DFT results

Calculations on Sc6Ni2Si [Immm, no. 71] with r2SCAN meta-GGA yield a formation enthalpy of -0.43 eV per atom.
Calculations on SrSnS3 [Pnma, no. 62] with HSE06+D3 yield a formation enthalpy of -1.35 eV per atom.
With r2SCAN meta-GGA, we obtain for Ti4Os3Be [Im-3m, no. 229] a formation enthalpy of -0.66 eV per atom.
With r2SCAN+rVV10, we obtain for Pb2GeTeSe2 [P3m1, no. 156] a formation enthalpy of -0.43 eV per atom.
With r2SCAN+rVV10, we obtain for Rb2SiI6 [Fm-3m, no. 225] a formation enthalpy of -0.90 eV per atom.
Calculations on Hf3AsN [Cmcm, no. 63] with r2SCAN meta-GGA yield a formation enthalpy of -1.33 eV per atom.
Calculations on Sr2HfS4 [Pbca] with r2SCAN+rVV10 yield a formation enthalpy of -2.17 eV per atom.
Calculations on Li3Sr3Ni4N4 [Immm, no. 71] with r2SCAN meta-GGA yield a formation enthalpy of -0.57 eV per atom.
With r2SCAN meta-GGA, we obtain for rock-salt BaS [Fm-3m] a formation enthalpy of -2.43 eV per atom. In the lab, it shows a formation enthalpy of -460 kJ/mol (298 K).
Calculations on NaBaBO3 [C2/m] with r2SCAN+rVV10 yield a formation enthalpy of -2.79 eV per atom.
Calculations on Bi2Ge3Se6 [R3m] with vdW-DF-cx yield a formation enthalpy of -0.27 eV per atom.
Calculations on TiV2C2 [Immm, no. 71] with r2SCAN meta-GGA yield a formation enthalpy of -0.73 eV per atom.